Within r2SCAN, the Al adatom on Al/Li-terminated L12 Al3Li(110) (top atoms shifted to the lowest form found in the cut's own cell) (remark: this method missed its lab check on pure metals' adatoms; its lowest form is Al on Li's site plus Li adatom; this form of the face wouldn't be stable in equilibrium) is found to have a migration barrier counted from the lowest metastable state on its path (across [001]) of 0.39 eV.

Within PBEsol, the Si vacancy on Ni-terminated δ-Ni2Si(100) (unreconstructed, termination with the lowest surface energy) (remark: the same calculation in r2SCAN missed its lab check on pure metals' adatoms; its lowest form is Ni vacancy plus Ni on Si's site; a lower path may exist) is found to have a migration barrier counted from the lowest metastable state on its path (across [010]) of 2.47 eV.

the Nb adatom on Si-terminated C40 NbSi2(10-11) (top atoms shifted to the lowest form found in the cut's own cell) was studied in RPBE (remark: the same calculation in r2SCAN missed its lab check on pure metals' adatoms; its lowest form is Nb on Si's site plus Si adatom; a lower path may exist; this form of the face wouldn't be stable in equilibrium), where its migration barrier counted from the lowest metastable state on its path (across [010]) equals 1.66 eV.

Within PBEsol, a single ruthenium atom adsorbed on the Al/Ru-terminated (110) face of Ru2Al3 in the Os2Al3 structure (surface reconstruction not considered) (remark: the same calculation in r2SCAN missed its lab check on pure metals' adatoms; its lowest form is Ru on Al's site plus Al adatom; this ideal face wouldn't be stable in equilibrium; uses lower magnetic states in which it wasn't relaxed) is found to have a migration barrier counted from the lowest metastable state on its path (across [-110]) of 0.84 eV.

Cu–Al vacancy pair in orthorhombic Cu3Al (space group Pmmn, #59) (in the setting with a < b) was studied in RPBE (remark: the same calculation in r2SCAN missed its lab check on diffusion in compounds; its lowest form is 2 × Cu vacancy plus Cu on Al's site; a lower path may exist), where its migration barrier counted from the lowest metastable state on its path (along b) equals 0.73 eV, its saddle-point energy relative to the unreconstructed defect (along b) equals 0.73 eV, its migration barrier (along c) equals 0.87 eV, its activation energy of diffusion, formation plus migration (along c, stoichiometric crystal at 300 °C) equals 2.90 eV, its migration barrier counted from the lowest metastable state on its path (along c) equals 0.74 eV and its saddle-point energy relative to the unreconstructed defect (along c) equals 0.78 eV.

A native Si interstitial (Si_i) in orthorhombic calcium monosilicide (CaSi) (space group Cmcm, #63) was studied in PBEsol (remark: the same calculation in r2SCAN missed its lab check on diffusion in compounds; a lower path may exist), where its migration barrier counted from the lowest metastable state on its path (along c) equals 0.01 eV.

Within PBEsol, substitutional Ni on the Al sublattice paired with a single Al vacancy in trigonal Ni2Al3 (space group P-3m1, #164) (remark: the same calculation in r2SCAN missed its lab check on diffusion in compounds; its lowest form is Ni vacancy plus 2 × Ni on Al's site; a lower path may exist) is found to have a migration barrier counted from the lowest metastable state on its path (along c) of 1.13 eV and a saddle-point energy relative to the unreconstructed defect (along c) of 1.19 eV.

Within RPBE, substitutional Cu on the Al sublattice paired with a single Al vacancy in trigonal Cu2Al3 (space group P-3m1, #164) (remark: the same calculation in r2SCAN missed its lab check on diffusion in compounds; its lowest form is Cu vacancy plus 2 × Cu on Al's site; a lower path may exist) is found to have a migration barrier counted from the lowest metastable state on its path (along c) of 0.72 eV.

A native Al interstitial (Al_i) in orthorhombic Ni5Al3 (space group Cmmm, #65) (in the setting with a < b) was studied in RPBE (remark: the same calculation in r2SCAN missed its lab check on diffusion in compounds; its lowest form is Al on Ni's site plus Ni interstitial; a lower path may exist), where its migration barrier counted from the lowest metastable state on its path (along b) equals 0.42 eV, its saddle-point energy relative to the unreconstructed defect (along b) equals 0.89 eV, its migration barrier (along c) equals 1.34 eV, its activation energy of diffusion, formation plus migration (along c, stoichiometric crystal at 300 °C) equals 4.94 eV, its migration barrier counted from the lowest metastable state on its path (along c) equals 0.42 eV and its saddle-point energy relative to the unreconstructed defect (along c) equals 0.89 eV.

Within RPBE, the Zr adatom on the Al/Zr-terminated (110) surface of Cu3Au-type Zr3Al (unreconstructed, termination with the lowest surface energy) (remark: the same calculation in r2SCAN missed its lab check on pure metals' adatoms; its lowest form is Zr on Al's site plus Al adatom; this ideal face wouldn't be stable in equilibrium) is found to have a migration barrier counted from the lowest metastable state on its path (across [001]) of 0.55 eV.

Within RPBE, a single ruthenium atom adsorbed on the Al/Ru-terminated (211) face of RuAl in the CsCl structure (surface reconstruction not considered) (remark: the same calculation in r2SCAN missed its lab check on pure metals' adatoms; its lowest form is Ru on Al's site plus Al adatom; uses lower magnetic states in which it wasn't relaxed; this ideal face wouldn't be stable in equilibrium) is found to have a migration barrier counted from the lowest metastable state on its path (across [01-1]) of 0.80 eV and a saddle-point energy relative to the unreconstructed defect (across [01-1]) of 0.78 eV.

Within r2SCAN, the Ta adatom on Si-terminated CuAl2-type Ta2Si(211) (ideal cut) (remark: this method missed its lab check on pure metals' adatoms; its lowest form is Ta on Si's site plus Si adatom; may include the magnetism of the slab's underside; another, rearranged cut of this plane is lower; this ideal face wouldn't be stable in equilibrium) is found to have a migration barrier counted from the lowest metastable state on its path (across [-111]) of 2.18 eV and a saddle-point energy relative to the unreconstructed defect (across [-111]) of 2.04 eV.